compound; symmetry; system; functional; remark; result
BaPbZr2O6; Pm; -; PBEsol; -; me* 0.70 m_e
SrGa2Al2; Imm2; -; PBEsol+D3(BJ); doubtful: it includes the strain energy of another functional's geometry; ΔEf -0.35 eV per atom
TiW; Cmmm; -3% biaxial strain in the (001) plane; MACE-MPA-0 (machine-learned potential); -; softest optical mode frequency at q = 0 (negative if unstable) 138.7 cm-1
Rb3NbSe4; I-42m; pressurized to 1.5 GPa; PBEsol; -; calculated Eg (direct) 1.974 eV